formula & case & theory & remark & result \\
\hline
a shorted capacitor of wurtzite AlN (0001) between TiC(110) electrodes & 8 cation planes thick, rock-salt TiC strained to fit the film, single domain, planes counted from the interface that the polarization points away from & r2SCAN+rVV10 & not checked against measurements; an electrode reconstructed; an interface reacted & DOS at the Fermi level in cation layer 1 0.0060 per eV per cation; DOS at the Fermi level in cation layer 2 0.00032 per eV per cation; DOS at the Fermi level in cation layer 3 3.6e-05 per eV per cation; DOS at the Fermi level in cation layer 4 8.6e-06 per eV per cation; DOS at the Fermi level in cation layer 5 5.6e-05 per eV per cation; DOS at the Fermi level in cation layer 6 0.00034 per eV per cation \\
(01-12) GaF$_{3}$ at the fivefold site & ligand transfer F* + BCl3 → Cl* + BFCl2, which hands Cl to a top Ga atom (originally bonded to 5 F; already with 2 Cl in place of as many F), 2.01 nm² cell & r2SCAN+rVV10 & other bonds change too & interatomic Cl-Ga distance in the activated complex (bond made by the reaction) 2.68 Å; interatomic B-F distance in the activated complex (bond made by the reaction) 1.52 Å; r(B-Cl) at the TS, bond broken 1.93 Å; lower bound on the imaginary frequency of the transition state 67 1/cm \\